DFT results

According to MACE-MPA-0+D3(BJ) (machine-learned potential), La2Cl3I3 (Amm2) has a GH of 14.56 GPa and a Hill-averaged Young's modulus of 36.49 GPa.